{"compound": "strontium titanium oxide (SrTi4O8)", "space_group": "R-3m, No. 166", "system": "Mn(Ti) (site 1 of 2), 1 in 8", "method": "r2SCAN meta-GGA", "largest atomic spin magnetic moment [μB]": 4.255}
{"compound": "ordered Mg0.5Zn0.5Te(100) surface", "space_group": "Pnma, No. 62", "system": "11.2 Å film", "method": "HSE06 hybrid DFT", "conduction band minimum below the vacuum level [eV]": 3.91}
{"compound": "Sc3Ir2Zn", "space_group": "P4/mmm", "system": "(101) surface, 9.1 Å film", "method": "MACE-MPA-0 (machine-learned potential)", "surface energy γ [J m-2]": 1.76}
{"compound": "As2Ga4InP3", "space_group": "I-4m2, No. 119", "system": "neutral P(i), 30-atom cell, from the pure elements", "method": "DFT (PBEsol)", "defect formation energy [eV]": 2.93}
{"compound": "tin telluride (Sn3Te)", "space_group": "P4/mmm, No. 123", "system": "I(Te), 1 in 8", "method": "r2SCAN meta-GGA", "electronic DOS in a window of about ±0.4 eV centered on the Fermi energy [states/eV per atom]": 0.437}
{"compound": "CaIrGaAl intermetallic", "space_group": "C2/m, No. 12", "system": "(001) facet, 21.3 Å film", "method": "r2SCAN meta-GGA", "vacuum work function [eV]": 3.97}
{"compound": "TiNbMnRu intermetallic", "space_group": "P4mm, No. 99", "system": "(110) facet, 6.4 Å film", "method": "r2SCAN+rVV10", "remark": "doubtful", "electronic DOS in a window of about ±0.2 eV centered on the Fermi energy [states/eV per atom]": 0.729, "spin polarization ratio near the Fermi energy [%]": -28.99, "largest atomic spin magnetic moment [μB]": 3.361}
{"compound": "Al2Ga2N3P", "space_group": "R3m, No. 160", "system": "Sc(Al) (3-fold site), 1 in 8", "method": "r2SCAN+SOC", "remark": "doubtful: it includes the strain energy of another functional's geometry", "substitutional energy [eV]": -0.85}
{"compound": "Cu3SbTe4", "space_group": "Pmn2_1, No. 31", "method": "DFT-LDA", "remark": "doubtful: it includes the strain energy of another functional's geometry", "formation energy from the elements [eV/atom]": 0.01}
{"compound": "HfPtNiIn intermetallic", "space_group": "F-43m, No. 216", "method": "MACE-MPA-0 (machine-learned potential)", "formation energy from the elements [eV/atom]": -0.63}
{"compound": "CdHg4Se2Te3", "space_group": "I-4m2, No. 119", "method": "AM05", "volume per atom [Å³/atom]": 32.9}
{"compound": "titanium chromium nitride (Ti3Cr2N5)", "space_group": "Immm, No. 71", "system": "(001) facet, 14.6 Å film", "method": "DFT (PBEsol)", "net magnetization [μ_B/atom]": 0.42}
{"compound": "S7SeSn2Zr2", "space_group": "Pm, No. 6", "system": "2D slab, 1 layer", "method": "r2SCAN+rVV10", "direction-averaged hole mass m_h (harmonic mean) [m0]": 0.401}
{"compound": "Ru3Rh3Co2 intermetallic", "space_group": "R-3m, No. 166", "system": "(11-20) facet, 4.0 Å film", "method": "DFT (PBEsol)", "surface energy γ [J m-2]": 2.91}
{"compound": "barium gold nitride (Ba2AuN2)", "space_group": "C2/c, No. 15", "method": "r2SCAN meta-GGA", "minimum interatomic distance [angstrom]": 1.272}
{"compound": "hafnium zirconium palladium germanide (HfZrPd2Ge2)", "space_group": "Pmn2_1, No. 31", "method": "HSE06 hybrid DFT", "remark": "doubtful: it includes the strain energy of another functional's geometry", "ΔE_mix vs. Pnma ZrPdGe and Pnma HfPdGe [meV/atom]": -1.549}
{"compound": "AsCuO4", "space_group": "I-4, No. 82", "method": "DD-RSH-CAM", "computed E_LUMO − E_HOMO [eV]": 3.575}
{"compound": "ScTaGa intermetallic", "space_group": "P4/nmm, No. 129", "system": "(100) facet, 9.7 Å film", "method": "r2SCAN+D3(BJ)-ATM", "vacuum work function [eV]": 3.65}
{"compound": "alpha-NiS", "space_group": "P63/mmc", "system": "(10-10) surface, 11.8 Å film", "method": "DFT-LDA", "vacuum work function [eV]": 5.39}
{"compound": "Sc3Zr", "space_group": "P-6m2", "system": "Nb substituting for Zr, 1 in 9", "method": "HSE06 hybrid DFT", "remark": "doubtful: it includes the strain energy of another functional's geometry", "substitutional energy [eV]": 0.52}
{"compound": "zinc antimonide (ZnSb2)", "space_group": "P2_1/c, No. 14", "system": "(100) facet, 9.8 Å film", "method": "r2SCAN meta-GGA", "conduction band minimum below the vacuum level [eV]": 3.68}
{"compound": "AsLa2Se", "space_group": "P4/mmm, No. 123", "system": "P(Se), 1 in 8", "method": "r2SCAN meta-GGA", "lattice parameter a [angstrom]": 4.349, "lattice parameter c [angstrom]": 6.143, "avg. dopant–NN distance (6 neighbors) [angstrom]": 2.988, "change in average atomic volume [%]": -0.026}
{"compound": "gold indium telluride (AuInTe2)", "space_group": "I-42m, No. 121", "method": "DFT (PBEsol)", "remark": "without LO-TO splitting", "maximum zone-center phonon frequency (no LO-TO splitting) [cm⁻¹]": 193}
{"compound": "Y2RuCo", "space_group": "Fm-3m", "system": "(110) surface, 11.8 Å film", "method": "HSE12s", "computed energy band gap [eV]": 0.00}
{"compound": "Sn", "system": "(110) film, about 8 Å thick", "method": "BLYP", "computed energy band gap [eV]": 0.00}
{"compound": "PtPd5 intermetallic", "space_group": "C2/m, No. 12", "method": "EAM (force field)", "lowest ω_opt(Γ) (< 0 if imaginary) [cm⁻¹]": 86.41}
{"compound": "ordered GaSe0.75S0.25", "space_group": "Pmc2_1, No. 26", "system": "neutral V(Ga) (site 3 of 4), 32-atom cell, from the pure elements", "method": "PET-OMat-S (machine-learned potential)", "remark": "doubtful: it includes the strain energy of another functional's geometry", "defect formation energy [eV]": 1.97}
{"compound": "As5Ga2In6Sb3", "space_group": "Pm, No. 6", "system": "Sn(As) (site 3 of 5), 1 in 10", "method": "DFT-LDA", "remark": "doubtful: it includes the strain energy of another functional's geometry", "substitutional energy [eV]": 0.80}
{"compound": "ScPt2Si", "space_group": "Cmcm", "system": "(010) surface, 14.6 Å film", "method": "r2SCAN meta-GGA", "electronic DOS in a window of about ±0.2 eV centered on the Fermi energy [states/eV per atom]": 0.266}
{"compound": "RbSnBi intermetallic", "space_group": "P6_3mc, No. 186", "system": "Al(Sn), 1 in 8", "method": "DFT (PBEsol)", "remark": "doubtful: the moment doesn't fit the electron count, so bands are partly filled on this k-mesh", "M_tot per cell [μB]": 0.778, "largest atomic spin magnetic moment [μB]": 0.157}
{"compound": "ZnPS3", "space_group": "P-1", "method": "HISS", "m_e* [m0]": 0.69}
{"compound": "Sc3Ga intermetallic", "system": "(10-10) surface slab, about 11 Å thick, with Fe for the outermost Sc", "method": "r2SCAN meta-GGA", "electronic DOS in a window of about ±0.2 eV centered on the Fermi energy [states/eV per atom]": 0.772, "spin polarization ratio near the Fermi energy [%]": -4.21, "largest atomic spin magnetic moment [μB]": 3.004}